Calculated properties

## β-GaAlO3 (C2/m), (100) surface, 17.7 Å film
GGA-PBE results
surface formation energy: 0.6 J m-2

## L12 PdCu3 (Pm-3m), (111) surface, 8.6 Å film
SevenNet-l3i5 (machine-learned potential) results
surface formation energy: 1.2 J m-2

## ZnSe, (110) surface, 4.0 Å film
GGA-PBEsol results
surface formation energy: 0.3 J m-2
observed: surface energy = 0.6 J/m² ((110) face, fracture energy, fracture experiments)

## CoMnB₄ (Pmm2), (110) surface, 7.1 Å film
DFT-LDA results
remark: doubtful: it includes the strain energy of another functional's geometry
surface formation energy: 2.8 J m-2

## C49 ZrSi₂, (001) surface, 5.5 Å film
GGA-PBEsol results
surface formation energy: 1.9 J m-2

## GaRhLi₂ (F-43m), (110) surface, 4.2 Å film
GGA-PBE results
remark: doubtful: it includes the strain energy of another functional's geometry
surface formation energy: 0.9 J m-2

## CoNiSi2 (P21), (100) surface, 4.5 Å film
MACE-MPA-0 (machine-learned potential) results
surface formation energy: 1.4 J m-2

## BaSrF4 (R-3m), (11-20) surface, 6.4 Å film
revTPSS results
remark: doubtful: it includes the strain energy of another functional's geometry
surface formation energy: 0.5 J m-2